First-principles data

- MoP in P-6m2, dissolved Au, rich limits set by the pure elements or spontaneous vacancies, ignoring other compounds: optB86b-vdW on r2SCAN geometries (remark: the same calculation in r2SCAN missed its lab check) activation energy for P-vacancy-mediated diffusion at equilibrium under Mo-rich conditions, referenced to the most stable site 3.43 eV, equilibrium E_a for P-vacancy-assisted diffusion from the ground-state site, P-rich 6.08 eV
- hafnium(IV) carbide (HfC) in Fm-3m, vacancy-mediated migration of Pd, on C's site, paired with a vacancy of C: RPBE on r2SCAN geometries (remark: not checked against measurements) solute–vacancy binding enthalpy at 0 K (positive when the pair is bound) 0.16 eV
- O interstitial near the amorphous ZrO2/amorphous Al2O3 interface, 5.1 Å into the amorphous Al2O3 from interface 2, bonded to 2 O at charge +2, bonded to 3 Al at charge -2: HSE06 hybrid DFT (remark: one site in one model; shallow levels aren't counted; the defect moves or rebonds away from this site; its depth differs with its charge) stable defect charge at E_F − E_V = 0, with E_V that of a-ZrO2 2 e, q(E_F = E_CBM), a-ZrO2 -2 e
- reaction SiH3Cl* → SiH3* + Cl* on Ru/Si-terminated CsCl-type RuSi(110) with 3.1 PF3 per nm² preadsorbed, 0.97 nm² cell: harmonic transition-state theory on optB88-vdW//rev-vdW-DF2 (remark: the same calculation in rev-vdW-DF2 missed its lab check on clean surfaces' barriers; it may split as it lands; the barrier may be too high, as the path starts above the reactants' lowest state) base-10 logarithm of the forward reaction rate constant in s⁻¹ at 200 °C 5.3, base-10 logarithm of the forward reaction rate constant in s⁻¹ at 300 °C 6.6, base-10 logarithm of the forward reaction rate constant in s⁻¹ at 400 °C 7.5
- indium zinc oxide (amorphous, 1 In per 2 Zn), O atom (bonded to 2 In and 2 Zn; 3.20 Å from the defect) at interstitial H (charge +1; as a hydroxyl; nearest metals Zn at 2.3 Å, Zn at 2.4 Å, In at 2.5 Å, Zn at 2.5 Å and Zn at 2.6 Å): LAK on r2SCAN geometries (remark: such values missed their lab check; a learned potential made the glass) ¹⁷O quadrupolar coupling constant C_Q -1.74 MHz
- hafnium–mercury neutral-atom pair in isolation, lowest electronic state found, head-on collision, by centre-of-mass energy: scalar-relativistic CCSD(T) (remark: not checked against measurements; lacks spin-orbit coupling, which matters here) minimum approach distance at an energy of 1 eV 2.338 Å, minimum approach distance at an energy of 3 eV 2.126 Å, minimum approach distance at an energy of 10 eV 1.841 Å, minimum approach distance at an energy of 30 eV 1.559 Å, minimum approach distance at an energy of 100 eV 1.258 Å, minimum approach distance at an energy of 300 eV 1.010 Å
- amorphous phase of Ru50Nb50, melt-quenched, atoms at rest: LDA + Kubo-Greenwood on PBEsol geometries (remark: the same calculation in r2SCAN missed its lab check on glasses; a learned potential made the glass) resistivity at 0 K 115 μΩ cm
- KTaO3 with the perovskite structure, (111) film at 0% biaxial strain, space group Pm-3m: r2SCAN+rVV10 (remark: not checked against measurements) fractional contribution of oxygen to the valence band edge 1, Ta-projected weight of the conduction band edge 0.94
- F-terminated Si0.5Ge0.5(100)-(2×1) surface with one F per dimer atom, etch step (*Ge)GeF3 + H(g) → *Ge• + GeHF3(g) (H• breaking the last Ge-Ge back bond; once the site has reacted with 2 F2), 1.22 nm² cell: r2SCAN+rVV10 (remark: this method missed its lab check on barriers; its electronic state is in doubt; no saddle was found; one random arrangement of the alloy; semilocal DFT tends to lower or remove radicals' barriers) overall barrier height with desorption, max(E_j − E_i) for state j after state i 0.70 eV
- protonolysis reaction PtCl2(CO)2(g) + HBr(g) → PtBrCl(CO)2(g) + HCl(g): ωB97X-D3(BJ) bond length r(Pt–Cl) (reactant 1, reacting bond) 2.28 Å, Mayer bond order of the reacting Pt-Cl bond in the first reactant 0.81, Hirshfeld charge of Pt in the first reactant 0.33 e, reacting H-Br bond distance in reactant 2 1.42 Å, BO_Mayer(H–Br) of the reacting bond in reactant 2 0.99
- pentamolybdenum trisilicide (Mo5Si3) in I4/mcm, W5Si3-type structure, in tension along [001], other stresses relaxed: RPBE (remark: past the first instability in r2SCAN) true tensile stress at 25% strain 26.0 GPa, true tensile stress at 27.5% strain 26.4 GPa, true tensile stress at 30% strain 26.7 GPa, true tensile stress at 32.5% strain 27.0 GPa, true tensile stress at 35% strain 27.3 GPa, true tensile stress at 37.5% strain 27.4 GPa
- gaseous NF2Cl, name: chlorodifluoroamine: G0W0@ωB97X-D3(BJ)//ωB97X-D3(BJ) binding energy of the occupied level numbered 7 from the HOMO, degenerate sets counted once 19.0 eV, binding energy of the occupied level numbered 8 from the HOMO, degenerate sets counted once 19.6 eV
- lithium and tantalum co-doped AlN, rocksalt phase, at 16.7% and 16.7% of the cation sites, respectively, stress-free, one quasi-random Al32Li8Ta8N48 cell: r2SCAN+rVV10 effective number of nearest neighbors of Al 5.7, average length of bonds to Al 2.033 Å, effective number of nearest neighbors of Ta 5.5, average length of bonds to Ta 2.053 Å, effective number of nearest neighbors of Li 5.7, average length of bonds to Li 2.129 Å
- bixbyite diindium trioxide, Os atom occupying an In lattice site (Os_In), on the In site with 6 O neighbours at a mean 2.18 Å, net spin 2 μB at charge +3 and 3 μB at charge +2, in a metastable form at charge +3: DD-r2SCAN (remark: the host also self-traps holes; such values missed their lab check) optical ionization energy (vertical) for hole detrapping from charge +3 1.50 eV
- monoclinic HfO2(001) on amorphous SiO2, Si atom (bonded to 3 O at 1.62 to 1.65 Å and 1 Si at 2.32 Å; 1.3 Å from the defect's centre; 5.2 Å into the amorphous SiO2 from the interface) at an O vacancy (charge 0; 6.2 Å into the amorphous SiO2 from the interface) in a stack: HSE06 ΔSCF (remark: atoms' shifts narrowly missed their lab check; one small model of the interface; the frozen core made Si's shifts 12% too large in test molecules) Si 2p XPS peak shift toward higher binding energy from the average position inside the amorphous SiO2 before the defect is introduced -0.86 eV
- Si–F bond cleavage in Si(OH)3-F by H2O in aqueous solution, 4 further explicit waters, in pure water, associative path: r2SCAN-D4/SMD//B3LYP-D4 (remark: this method missed its lab check; in ωB97M-V/SMD it lies below a neighboring minimum, so is no barrier from that side) Gibbs free energy of the second transition state (H transfer) relative to the separated reactants at 25 °C 27.6 kJ/mol